compound & space group & theory & result \\
\hline
Sn₃(SO₄)₂(SeO₄)₄ & No. 147 & r2SCAN+rVV10 & CBM effective mass 0.65 m0 \\
Sc2HfTiIr4 & I4/mmm & r²SCAN & V/N 16.4 Å3/atom \\